Crystal & Symmetry & Theory & Atomic volume [Å^3/atom] \\
\hline
Ta4AuC2As & P-6m2 & SCAN & 14.3 \\